Calculated properties

SCAN+rVV10 run on tetragonal AgSbSn2 (space group P4/mmm) finished: density of states within about 0.2 eV of the Fermi level = 0.532 states/eV per atom, mean Fermi velocity = 9.141 10⁵ m/s